First-principles data

Q: What does r2SCAN+rVV10 with HSE06 band edges give for the hexagonal Ti(0001)/GaSe(0001) (P6$_3$/mmc) contact (remark: this method failed a lab check: a barrier's change between two metals on one substrate)?
A: The electron barrier is 1.71 eV and the hole barrier is 0.0819 eV.

Q: What does r2SCAN+rVV10 with HSE06 band edges give for the interface between CoAl(110) and Sr-terminated SrHfO$_3$(010)?
A: The electron barrier is 2.71 eV.

Q: What does r2SCAN+rVV10 with HSE06 band edges give for monolayer PtTe$_2$ supported on Zn(0001) (remark: this method failed a lab check: a barrier's change between two contacts, against spectra)?
A: The electron barrier is 0.574 eV and the hole barrier is 0.0770 eV.

Task: estimate the r2SCAN+rVV10 with HSE06 band edges result for Fd-3m YRh2(110) on Fm-3m Cs2PtCl6(110) (remark: this method failed a lab check: a barrier's change between two metals on one substrate).
Answer: electron barrier 0.415 eV and hole barrier 2.74 eV

Q: What does r2SCAN+rVV10 with HSE06 band edges give for the cubic YP(100)/tetragonal Rb$_2$HgO$_2$(001) contact (remark: this method failed a lab check: a barrier's change between two metals on one substrate)?
A: The electron barrier is 0.188 eV and the hole barrier is 3.20 eV.

Q: What does r2SCAN+rVV10 with HSE06 band edges give for the face-centered cubic Ag(111)/hexagonal Na$_3$As(10$\bar{1}$0) contact, coincidence cell 2 (remark: this method failed a lab check: a barrier's change between two metals on one substrate)?
A: The electron barrier is -0.140 eV and the hole barrier is 0.856 eV.

Q: What does r2SCAN+rVV10 with HSE06 band edges give for P63/mmc NiSb(10-10) on F-43m InAs(110) (remark: this method failed a lab check: a barrier's change between two metals on one substrate)?
A: The electron barrier is -0.283 eV and the hole barrier is 0.574 eV.

Task: estimate the r2SCAN+rVV10 with HSE06 band edges result for the hexagonal Cr$_2$AlC(0001)/hexagonal BN(0001) contact (remark: this method failed a lab check: a barrier's change between two metals on one substrate).
Answer: electron barrier 2.24 eV and hole barrier 3.27 eV